{"formula": "SiO2", "sg": "#152", "case": "α-quartz type, relaxed shear deformation along [-12-10] on (0001)", "xc": "r2SCAN meta-GGA", "remark": "the indices depend on the axes' setting, which may be turned 180° about c from the usual one; past the peak, where the crystal may have given way; past the first instability in r2SCAN", "normal strain εn across the shear plane at γ = 14.9% [%]": -1.4}